Computed values

Crystal & Symmetry & Case & Functional & Remark & Result \\
\hline
Cu2PtI3 & Imm2 & (141) surface & r2SCAN & perhaps lowered by a distortion & surface energy 0.1 J/m2 \\
2H-MoS$_2$ & P6$_3$/mmc & - & the single-layer tool (HSE06, on r²SCAN+rVV10's structure) & - & band gap of a free layer in HSE06 2.15 eV \\